| Crystal | Symmetry | Case | Theory | Remark | Result |
|---|---|---|---|---|---|
| a-InGaZnO (In:Ga:Zn = 4:1:1) | - | In atom (with a share of the trapped electrons; neighbours O at 2.05, 2.18 and 2.24 Å; nearest metal In at 2.69 Å; 2.12 Å from the defect) at an O vacancy holding one H (charge -1; as H on metal; the missing O was bonded to 4 In; nearest metals In at 1.8 Å, In at 2.1 Å, In at 2.5 Å, In at 2.5 Å and Ga at 3.4 Å) | HSE06 ΔSCF on r2SCAN geometries | not checked against measurements; a learned potential made the glass; it may ionize in a larger cell; metals trap two of the electrons, and in HSE06 such forms are almost never as stable as charge +1; without the cell's charged background, about 0.2 eV higher per unit of positive charge | In 3d XPS binding energy shift vs. the mean over In atoms in the defect-free film -0.19 eV |
| Al1 Os1 | Pm-3m, cubic | Ta substituting for Os (Ta_Os), Δμ_i ≤ 0 and vacancy E_f ≥ 0 as the only bounds on the rich limits, no limits from other compounds | DFT (r2SCAN) | not checked against measurements | defect formation energy of dissolved Ta, Os-rich chemical potentials, bulk Ta reference 0.37 eV; defect formation energy of dissolved Ta, Al-rich chemical potentials, bulk Ta reference -0.52 eV |